Computed values

r2SCAN+rVV10 run on initially bare 4H-SiC(11-20), after adsorbing 3.7 H per nm², 1.07 nm² cell (remark: this method missed its lab check on level shifts) finished: shift of the vacuum level from the unmodified surface (against the potential deep in the slab) = -0.31 eV
optB88-vdW//rev-vdW-DF2 run on Cl adatom on the mixed Ru/Si-terminated (110) surface of CsCl-type RuSi with 14.4 F per nm² preadsorbed, periodic surface cell of 0.97 square nanometres (remark: the same calculation in rev-vdW-DF2 missed its lab check on clean surfaces; the surface itself rearranges; the layer rearranges into a lower form than its reference; an adsorbed state may be short-lived; the layer has a lower arrangement that the search missed; the search may have missed a lower arrangement of the layer; may include a further rebuilding of the surface; the layer is metastable) finished: adsorption energy (negative if bound) = -2.15 eV
PBE0-D3(BJ)/SMD//B3LYP-D4 run on Si(OSiH3)2(SiH3)-H cluster (model of silicon's native oxide) with its Si-H bond oxidized by H2SO5 in water, 3 extra explicit water molecules, etchant 1 M with components pre-complexed, non-lowest alternative, concerted one-step oxidation (remark: this method missed its lab check) finished: Gibbs energy barrier at 25 °C (largest rise from the reactants or any minimum reached first) = 116.7 kJ/mol
r2SCAN+rVV10 run on orthorhombic (Pca2_1) HfO2(001) ferroelectric capacitor with Mo(110) electrodes at zero bias, 8 cation planes thick, bcc Mo strained to fit the film, abrupt single-domain model, polarization counted from cubic fluorite, polarized from bottom to top, with one O moved from the film's outermost layer into the electrode at the top interface, one per 79 Å², neutral cell, planes counted from the interface that the polarization points away from (remark: not checked against measurements) finished: defect-induced band shift relative to the Fermi level in cation plane 7 = -0.36 eV, defect-induced band shift relative to the Fermi level in cation plane 8 = -0.15 eV
PBEsol run on substitutional Co on Mo sites at the MoSi2(110)/TiN(111) interface (tetragonal MoSi2, Ti-terminated TiN), 0.71 nm² of interface per solute atom, surface cell ratio 4:9, relative rotation 0.1°, residual TiN strain 0.9% / 0.6% (remark: the same calculation in r2SCAN missed its lab check; an idealized interface, with no sites tried inside the TiN; the conductor would break within itself first) finished: Rice-Wang change in the work of separation per solute atom (negative if embrittling) (solute on the MoSi2 fracture surface) = -0.55 eV
CCSD(T)//ωB97X-D3(BJ) run on gas-phase dissociative electron attachment e⁻ + Se(NEt2)(OH) → Se(NEt2)⁻ + OH (remark: not checked against measurements) finished: thermochemical threshold energy at 0 K = 1.05 eV
r²SCAN run on amorphous In-Ga-Zn oxide (In:Ga:Zn = 3:1:1), O atom (bonded to 3 In; 3.58 Å from the defect) at an O vacancy holding one H (charge -1; as H on metal; the missing O was bonded to 2 In and 2 Zn; nearest metals Zn at 1.7 Å, In at 2.2 Å, Zn at 2.3 Å, In at 2.6 Å and Zn at 3.7 Å) (remark: not checked against measurements; a learned potential made the glass; it may ionize in a larger cell; metals trap two of the electrons, and in HSE06 such forms are almost never as stable as charge +1; without the cell's charged background, about 0.2 eV higher per unit of positive charge; with the core hole its sign may differ) finished: initial-state O 1s binding-energy shift (relative to its element's mean in the defect-free film) = -0.26 eV, initial-state O 1s binding-energy shift (relative to the same atom without the defect) = -0.19 eV
LAK on r2SCAN geometries run on amorphous In-Ga oxide (In:Ga = 1:2), Ga atom (bonded to 4 O; to 5 O without the defect; 2.53 Å from the defect) at an O vacancy holding two H (charge +2; as one H on metal and a hydroxyl; the missing O was bonded to 1 In and 2 Ga; nearest metals Ga at 1.9 Å, In at 2.2 Å, Ga at 2.5 Å, Ga at 2.8 Å and Ga at 3.6 Å) (remark: such values missed their lab check; a learned potential made the glass) finished: quadrupole coupling C_Q of ⁷¹Ga = 31.2 MHz